Calculations on the neutral Ga vacancy (site 2 of 2) in monoclinic indium gallium aluminum oxide (InGa₂AlO₆) (space group Cm) (30-atom cell) with GGA-PBE yield a computed widest gap near the Fermi level of 1.719 eV and a computed gap between filled and empty levels of 0.072 eV.